First-principles data

According to rev-vdW-DF2, PH3 on Ni/Si-terminated NiSi(111) (remark: this method missed its lab check on binding energies) has a G_ads (harmonic), 10 Pa, 200 °C of 0.37 eV, a G_ads (harmonic), 10 Pa, 300 °C of 0.60 eV and a G_ads (harmonic), 10 Pa, 400 °C of 0.83 eV. According to rev-vdW-DF2, the Ta(N(CH3)2)5 adsorbate on the Si-terminated TaSi2(10-12) slab (remark: this method missed its lab check on binding energies) has a G_ads (harmonic), 10 Pa, 200 °C of 0.47 eV, a G_ads (harmonic), 10 Pa, 300 °C of 0.76 eV and a G_ads (harmonic), 10 Pa, 400 °C of 1.05 eV. At the r2SCAN+rVV10//rev-vdW-DF2 level, CH4(ads) on Si-terminated MoSi2(112), tetragonal phase (remark: the same calculation in rev-vdW-DF2 missed its lab check on binding energies) shows a G_ads (harmonic), 10 Pa, 200 °C of 0.65 eV, a G_ads (harmonic), 10 Pa, 300 °C of 0.80 eV and a G_ads (harmonic), 10 Pa, 400 °C of 0.95 eV. According to optB88-vdW//rev-vdW-DF2, HBr on Mo/N-terminated β-Mo2N(001) (remark: the same calculation in rev-vdW-DF2 missed its lab check on binding energies; some starts fell apart, so it may be short-lived) has a G_ads (harmonic), 10 Pa, 200 °C of 0.46 eV, a G_ads (harmonic), 10 Pa, 300 °C of 0.67 eV and a G_ads (harmonic), 10 Pa, 400 °C of 0.88 eV. According to r2SCAN+rVV10//rev-vdW-DF2, SiCl2* on Si-terminated CoSi2(111) (remark: the same calculation in rev-vdW-DF2 missed its lab check on binding energies) has a G_ads (harmonic), 10 Pa, 200 °C of -1.43 eV, a G_ads (harmonic), 10 Pa, 300 °C of -1.18 eV and a G_ads (harmonic), 10 Pa, 400 °C of -0.92 eV. According to optB88-vdW//rev-vdW-DF2, MoOBr4 adsorbed on Mo(321) (remark: the same calculation in rev-vdW-DF2 missed its lab check on binding energies; some starts fell apart, so it may be short-lived) has a G_ads (harmonic), 10 Pa, 200 °C of -5.13 eV, a G_ads (harmonic), 10 Pa, 300 °C of -4.86 eV and a G_ads (harmonic), 10 Pa, 400 °C of -4.59 eV. At the rev-vdW-DF2 level, SiI3N(C(CH3)(NCH3))(CH3) adsorbed on Si-terminated IrSi(011) (axes b < a < c) (remark: this method missed its lab check on binding energies; a lower, chelated state may have been missed) shows a G_ads (harmonic), 10 Pa, 200 °C of 0.17 eV, a G_ads (harmonic), 10 Pa, 300 °C of 0.51 eV and a G_ads (harmonic), 10 Pa, 400 °C of 0.84 eV. According to r2SCAN+rVV10//rev-vdW-DF2, AlH2I on Al-terminated θ-CuAl2(001) (remark: the same calculation in rev-vdW-DF2 missed its lab check on binding energies) has a G_ads (harmonic), 10 Pa, 200 °C of -0.79 eV, a G_ads (harmonic), 10 Pa, 300 °C of -0.52 eV and a G_ads (harmonic), 10 Pa, 400 °C of -0.26 eV.